At the r2SCAN meta-GGA level, D03 AlFe3 (under 5 GPa) shows a density of states within about 0.2 eV of the Fermi level of 0.899 states/eV per atom, a mean Fermi velocity of 3.116 10⁵ m/s, a spin polarisation near the Fermi level of -59.76 % and a largest spin moment on one atom of 2.479 μB. In experiments on AlFe3 (Fm-3m) at ambient pressure, the ordered moment is 2.14 μB (for Fe, Fe I site).

According to DFT (PBE), KSe4Cl [F-43m, cubic] (under 4.5 GPa) has a density of states within about 0.2 eV of the Fermi level of 1.038 states/eV per atom.

At the DFT (PBE) level, PtNiAl3 [P3m1] shows a density of states within about 0.2 eV of the Fermi level of 0.207 states/eV per atom.

At the DFT (PBEsol) level, rutile VO2 (uniaxially strained by -1.2% along [001]) shows a density of states within about 0.2 eV of the Fermi level of 0.522 states/eV per atom, a spin polarisation near the Fermi level of 84.20 %, a largest spin moment on one atom of 0.900 μB, an energy relative to the unstrained cell of 1.561 meV/atom and a uniaxial stress, positive in tension of -4.266 GPa.